First-principles data

| compound | space group | theory | volume [Å³/atom] |
|---|---|---|---|
| La4Po3Te | Pm-3m | r2SCAN | 36.1 |